When Zn3Be2Te5 (zinc beryllium telluride) (space group C2, No. 5) is calculated with a calculation of effective masses (r2SCAN on HSE06's structure, without spin-orbit coupling), the lightest principal electron mass is 0.27 m_0, the largest principal value of the conduction-band effective mass tensor is 1.23 m_0, the electron DOS mass is 0.69 m_0, the energy of the next band above the CBM at the same k-point, relative to the CBM is 0.41 eV, the smallest splitting between the lowest and next conduction bands near the conduction band minimum is 0.13 eV and the average hole effective mass is 0.53 m_0.

When Li2PdF4 (lithium palladium fluoride) (space group P21/c, No. 14) is calculated with r2SCAN+rVV10, the lightest principal electron mass is 1.11 m_0, the electron DOS mass is 5.42 m_0, the energy of the next band above the CBM at the same k-point, relative to the CBM is 0.31 eV, the smallest splitting between the lowest and next conduction bands near the conduction band minimum is 0.13 eV, the hole effective mass in the lightest direction is 0.50 m_0 and the maximum eigenvalue of the hole effective-mass tensor is 24.91 m_0.